First-principles data

Sr2Zn3Ga5 (Ibam) by r²SCAN => Sr 4d projected DOS at the Fermi level (states/eV per Sr atom) 0.33, Zn 3d projected DOS at the Fermi level (states/eV per Zn atom) 0.013, Ga 4s projected DOS at the Fermi level (states/eV per Ga atom) 0.041, Ga 4p projected DOS at the Fermi level (states/eV per Ga atom) 0.35
ScZr9O20 (P1) by r²SCAN => Sc 3d projected DOS at the Fermi level (states/eV per Sc atom) 0.027, Zr 4d projected DOS at the Fermi level (states/eV per Zr atom) 0.027, O 2p projected DOS at the Fermi level (states/eV per O atom) 0.34
NaReO2F2 (Cmcm) by r²SCAN => Re 5d projected DOS at the Fermi level (states/eV per Re atom) 0.79, O 2p projected DOS at the Fermi level (states/eV per O atom) 0.17, F 2p projected DOS at the Fermi level (states/eV per F atom) 0.033
BaCaIn2Sn2 (P-3m1) by r²SCAN => Ba 5d projected DOS at the Fermi level (states/eV per Ba atom) 0.55, Ca 3d projected DOS at the Fermi level (states/eV per Ca atom) 0.31, In 5s projected DOS at the Fermi level (states/eV per In atom) 0.046, In 5p projected DOS at the Fermi level (states/eV per In atom) 0.24, Sn 5s projected DOS at the Fermi level (states/eV per Sn atom) 0.014, Sn 5p projected DOS at the Fermi level (states/eV per Sn atom) 0.29